Calculated properties

RPBE predicts that diffusion of the Mn_Ni-V_Ni complex in B31 nickel monosilicide (path: the lowest for long-range travel) (remark: a rival form or path lies close; not checked against measurements) has a migration volume (positive if pressure raises the barrier) of 4.1 Å³, a rate of change of the diffusion barrier with equibiaxial tensile strain in the (001) plane of -2 meV/% and a dE_m/dε (uniaxial stress ∥ [100], tensile ε > 0) of 32 meV/%.